## orthorhombic Sn3PdSr2 (space group No. 69), substitutional europium impurity at the strontium site (next to 2 Pd and 10 Sn), 12.5% Eu doping
DFT-HSE06 results
density of states N(E) averaged over approximately EF ± 0.4 eV: 0.374 states/eV per atom
spin polarisation near the Fermi level: -0.55 %
total magnetic moment per cell: 7.108 μB
highest spin magnetic moment among all atomic sites: 7.018 μB